Calculated properties

PBEsol run on Fe3Ni4 (Immm, orthorhombic), (001) face, 8.7 Å film finished: magnetic moment = 1.53 μ_B/atom
HSE06 run on HfCo4As2 (P42/mnm) finished: magnetic moment = 0.89 μ_B/atom
PBEsol run on CrAl8 (I4/mmm), (001) surface, 5.9 Å film finished: magnetic moment = 0.36 μ_B/atom
HSE06 run on ClGdO3Se (Pnma, orthorhombic), (010) face, 3.5 Å film finished: magnetic moment = 1.17 μ_B/atom